{"formula": "Sn2Ag2Ba3", "sg": "C2/m", "case": "(001) surface plane, 7.8 Å film", "xc": "PET-OMat-S (machine-learned potential)", "E_surf [J m-2]": 0.51}
{"formula": "CaSr2", "sg": "I4/mmm", "xc": "DFT (r2SCAN)", "a-axis length [Å]": 4.233, "unit-cell edge length c [Å]": 17.42, "D_calc [g/cm^3]": 2.291, "⟨d_NN⟩ [Å]": 4.100, "smallest interatomic separation [Å]": 4.100}
{"formula": "AuAg4Pd5Mg2", "sg": "Cm", "xc": "SevenNet-l3i5 (machine-learned potential)", "polycrystalline shear modulus in the Voigt-Reuss-Hill approximation [GPa]": 32.47, "Hill-averaged Young's modulus [GPa]": 88.64, "highest Γ-point phonon frequency of the simulation cell [cm-1]": 233.0, "alloy formation enthalpy from the C2/m parent compounds Mg2Pd5Au5 and Mg2Pd5Ag5 [meV/atom]": -6.945, "Poisson's ratio ν_H in the Hill approximation": 0.365, "aggregate compressional wave velocity V_P [km/s]": 3.912}
{"formula": "ordered SrSe0.8Te0.2", "sg": "I4/m", "case": "(100) surface plane, 9.9 Å film", "xc": "PBEsol+D3(BJ)", "E_vac − E_VBM [eV]": 4.23}